Simulation summary

cubic cobalt disilicide (Fm$\bar{3}$m) by DFT (PBEsol) (remark: not checked against measurements) → Schottky disorder energy per formula unit, well-separated vacancies 5.74 eV, antisite pair formation energy (non-interacting defects) 3.20 eV, Co Frenkel pair formation energy for well-separated defects 1.31 eV, Si Frenkel pair formation energy for well-separated defects 4.68 eV
cubic trimolybdenum silicide (Pm$\bar{3}$n) by r2SCAN meta-GGA (remark: not checked against measurements) → Schottky disorder energy per formula unit, well-separated vacancies 9.11 eV, antisite pair formation energy (non-interacting defects) 3.85 eV, Mo Frenkel pair formation energy for well-separated defects 9.91 eV
ZrAl (Cmcm) by RPBE (remark: not checked against measurements) → Schottky disorder energy per formula unit, well-separated vacancies 4.76 eV, antisite pair formation energy (non-interacting defects) 2.42 eV, Zr Frenkel pair formation energy for well-separated defects 6.38 eV, Al Frenkel pair formation energy for well-separated defects 4.51 eV
Ni2Al3 (P-3m1) by DFT (PBEsol) (remark: not checked against measurements) → Schottky disorder energy per formula unit, well-separated vacancies 10.38 eV, antisite pair formation energy (non-interacting defects) 3.02 eV, Ni Frenkel pair formation energy for well-separated defects 1.24 eV, Al Frenkel pair formation energy for well-separated defects 3.51 eV
monoclinic AlCu (C2/m), beta = 125° by RPBE (remark: not checked against measurements) → Schottky disorder energy per formula unit, well-separated vacancies 1.14 eV, antisite pair formation energy (non-interacting defects) 0.78 eV, Cu Frenkel pair formation energy for well-separated defects 0.80 eV, Al Frenkel pair formation energy for well-separated defects 2.16 eV
Al2Sc (Fd-3m) by DFT (PBEsol) (remark: not checked against measurements) → Schottky disorder energy per formula unit, well-separated vacancies 5.13 eV, antisite pair formation energy (non-interacting defects) 2.84 eV, Al Frenkel pair formation energy for well-separated defects 5.14 eV, Sc Frenkel pair formation energy for well-separated defects 7.05 eV
trigonal Al$_3$Cu$_2$ (P$\bar{3}$m1) by DFT (PBEsol) (remark: not checked against measurements) → Schottky disorder energy per formula unit, well-separated vacancies 2.05 eV, antisite pair formation energy (non-interacting defects) 1.63 eV, Cu Frenkel pair formation energy for well-separated defects 0.57 eV, Al Frenkel pair formation energy for well-separated defects 1.87 eV
tetragonal Al$_3$Ru$_2$ (I4/mmm) by r2SCAN meta-GGA (remark: not checked against measurements; uses lower magnetic states in which it wasn't relaxed) → Schottky disorder energy per formula unit, well-separated vacancies 11.22 eV, antisite pair formation energy (non-interacting defects) 3.69 eV, Ru Frenkel pair formation energy for well-separated defects 8.48 eV, Al Frenkel pair formation energy for well-separated defects 7.63 eV
cubic AlZr$_3$ (Pm$\bar{3}$m) by r2SCAN meta-GGA (remark: not checked against measurements) → Schottky disorder energy per formula unit, well-separated vacancies 8.85 eV, antisite pair formation energy (non-interacting defects) 1.72 eV, Al Frenkel pair formation energy for well-separated defects 6.24 eV
hexagonal Al$_3$Zr$_4$ (P6/mmm) by RPBE (remark: not checked against measurements) → Schottky disorder energy per formula unit, well-separated vacancies 13.87 eV, antisite pair formation energy (non-interacting defects) 2.83 eV, Zr Frenkel pair formation energy for well-separated defects 6.94 eV, Al Frenkel pair formation energy for well-separated defects 5.85 eV